With HSE06, we obtain for the Zn-Zn pair (Zn$_{\mathrm{Ga}}$–Zn$_{\mathrm{Ga}}$) in InGaZnO$_{4}$ (No. 10) (Ga and Zn ordered in rows, charge 0, spin 1, about C2h symmetry, nucleus: Zn with 5 O at 1.96 to 2.20 Å, 2.04 Å from the atom with the most spin, mean of 4 alike) (remark: the isotropic part lacks core polarization) an isotropic hyperfine coupling constant of ⁶⁷Zn of -6.82 MHz and a ⁶⁷Zn dipolar hyperfine coupling T (A∥ = a$_{iso}$ + 2T) of -0.35 MHz.